Simulation summary

1. aminated monoclinic HfO$_2$(001) (bridging NH$_2$: 3.8 nm⁻², bridging OH: 3.8 nm⁻²), surface Hf atom (bonded to 5 O and N, and to N of the adsorbate; 1.2 Å below the adsorbate-free surface's top heavy atom) beside reacted Sn(NMe2)4 (turned into C8H25N4Sn (with H from the slab, on Hf and N)), surface concentration Γ = 0.95 nm⁻²: r2SCAN+rVV10 (remark: the surface is metastable, as it has a lower form; other products may be lower) length of the shortest hafnium–oxygen bond 2.01 Å, longest Hf–O bond 2.23 Å, Hf–N bond length 2.27 Å, Hf–N bond length to the adsorbate 2.80 Å